1. solid C7H21B3ClN5 (SMILES CN(C)B1N(C)B(Cl)N(C)B(N(C)C)N1C), molecular solid crystallizing in P21/c, primitive cell containing 4 formula units: PBE0-D4//rev-vdW-DF2 (remark: the same calculation in rev-vdW-DF2 missed its lab check on differences between like compounds) static sublimation energy (no vibrations) 95.2 kJ/mol, sublimation enthalpy at 298 K (estimated as the static energy minus 2RT) 90.2 kJ/mol, D4 dispersion part of the static sublimation energy 109.7 kJ/mol